When hexagonal Ge5Sb2Te8 is calculated with r2SCAN+rVV10, the heat of formation is -0.1 eV atom⁻¹.

When Hf2Ni2GaSb [I-42d] is calculated with r²SCAN, the heat of formation is -0.7 eV atom⁻¹.

When LiCu2Mn6Te9 [P3m1] is calculated with r²SCAN, the heat of formation is -0.5 eV atom⁻¹.

We ran r2SCAN+U on LaCr3O6 [C2/m] and found that its heat of formation is -2.7 eV atom⁻¹.